DFT results

r2SCAN+U predicts that CaSc2VO6 in P1 has a valence band edge splitting ΔEv between spin channels of 1.46 eV and a CBM offset between the two spin channels of 0.69 eV. r2SCAN+U predicts that vanadium(III) borate in P2_1/m has a valence band edge splitting ΔEv between spin channels of 1.62 eV and a CBM offset between the two spin channels of 1.23 eV. r2SCAN+U predicts that Fe2PaTiO6 in P1 has a valence band edge splitting ΔEv between spin channels of 0.87 eV and a CBM offset between the two spin channels of 0.09 eV. r2SCAN+rVV10 predicts that C26H24CuN6O6 in P-1 has a valence band edge splitting ΔEv between spin channels of 0.32 eV and a CBM offset between the two spin channels of 0.36 eV.